surface-fluorinated monoclinic HfO₂(001) bearing 7.6 bridging fluorine atoms per square nanometer, F atom (in ClF2; bonded to Cl; F-Cl 1.71 Å) of reacted ClF3 (split into ClF2 (on O) and F (on Hf)), surface concentration Γ = 0.95 nm⁻² / PBEsol ΔSCF on r2SCAN+rVV10 geometries (remark: not checked against measurements; one of several forms of this termination; the surface is metastable, as it has a lower form; other products may be lower) / core-level F 1s binding-energy shift (relative to F bonded to Cl in gaseous ClF3, a mean over 3 such atoms): -2.75 eV